## Au2IrWSe6 (Pm, #6)
r²SCAN+rVV10 results
formation energy per atom: -0.2 eV per atom

## Mo3Ge2 (P4/mbm, #127)
r2SCAN results
formation energy per atom: 0.1 eV per atom

## Cs2MoO3(O2) (P1, #1)
r2SCAN results
formation energy per atom: -1.9 eV per atom

## α-MnS (Fm-3m)
r2SCAN results
formation energy per atom: -1.1 eV per atom
measured: formation enthalpy -51.2 kcal/mol (α, 298 K)

## NiSi2O5 (Pbcm, #57)
r²SCAN+U results
formation energy per atom: -2.6 eV per atom

## Rb2RuO4 (P21/c, #14)
r2SCAN results
formation energy per atom: -1.5 eV per atom

## AuI (P42/ncm)
r²SCANh results
formation energy per atom: -0.1 eV per atom
measured: formation enthalpy 0.2 kcal/mol (298 K)

## BiPdO3 (C2/c, #15)
r²SCAN+U+rVV10 results
formation energy per atom: -1.0 eV per atom